Simulation summary

HSE06 predicts that CdSO3 (space group R-3, #148) has a calculated band gap of 4.7 eV.
HSE06 gives Rb2Ge2S5 (space group C2/c, #15) a calculated band gap of 3.6 eV.
HSE06 predicts that Ca2CrRhO6 (space group P21/c) has a calculated band gap of 0.7 eV.
r2SCAN+U predicts that Sr3BiMnO6 (space group P2_1/c, #14) has a calculated band gap of 1.4 eV.
GW (G₀W₀@r2SCAN) predicts that Ba2MnF6 (space group P-3m1, #164) has a calculated band gap of 7.9 eV.
HSE06 gives KNa2At3 (space group I4/mmm) a calculated band gap of 3.5 eV.
HSE06 predicts that TlPb2Cl5 (space group P21/c) has a calculated band gap of 4.2 eV.
HSE06 gives NbV2Al (space group Fm-3m, #225) a calculated band gap of 1.3 eV.